Calculated properties

DFT-PBEsol predicts that WTi2Si6 [C222, no. 21] has a formation energy per atom of -0.61 eV/atom. DFT-PBEsol predicts that Ag3SbS2Se2 [C2, no. 5] has a formation energy per atom of -0.08 eV/atom. DFT (r2SCAN) gives GaAl3As2BiSb [Cm, no. 8] a formation energy per atom of -0.31 eV/atom. hybrid DFT (HSE06) gives FeRuGa6 [Pmn21] a formation energy per atom of -0.23 eV/atom. PET-OMAD-S (machine-learned potential) gives ordered GaSe0.5S0.5 [R3m, no. 160] a formation energy per atom of -0.35 eV/atom. TM predicts that BaAu3Ga [I4mm] has a formation energy per atom of -0.46 eV/atom. MACE-MPA-0 (machine-learned potential) predicts that ordered PbGe0.25Sn0.75 [Amm2, no. 38] has a formation energy per atom of 0.18 eV/atom. PET-OMat-S (machine-learned potential) gives ZrIrAuZn [I-4m2, no. 119] a formation energy per atom of -0.51 eV/atom. MACE-MPA-0 (machine-learned potential) predicts that InB3P2As2 [Amm2, no. 38] has a formation energy per atom of 0.17 eV/atom. DFT (r2SCAN) gives Na2HgSnSe2S2 [C2, no. 5] a formation energy per atom of -0.78 eV/atom. DFT (LDA) predicts that FeCo5Al3Si3 [Imm2] (remark: doubtful: it includes the strain energy of another functional's geometry) has a formation energy per atom of -0.59 eV/atom. rMS-RPBEl predicts that ZrTaAl [Imma, no. 74] has a formation energy per atom of -0.27 eV/atom. DFT-PBEsol predicts that Cs2Pb2I2Cl3Br [Amm2, no. 38] has a formation energy per atom of -1.41 eV/atom. DFT-PBEsol predicts that InGaPSb [Pmm2, no. 25] has a formation energy per atom of -0.12 eV/atom. MACE-MPA-0 (machine-learned potential) gives LiAgPb2Cl6 [R3, no. 146] a formation energy per atom of -1.25 eV/atom. DFT (LDA) predicts that In2AlGaSbAs3 [Cm, no. 8] has a formation energy per atom of -0.22 eV/atom.